Simulation summary

gaseous SnMe3Cl, name: chlorotrimethyltin / B2GP-PLYP-D3(BJ)//ωB97X-D3(BJ) (remark: not checked against measurements) / ionization energy without geometry relaxation: 9.90 eV / adiabatic ionisation energy: 9.10 eV / adiabatic electron affinity (AEA): 0.12 eV / anion vertical detachment energy: 1.86 eV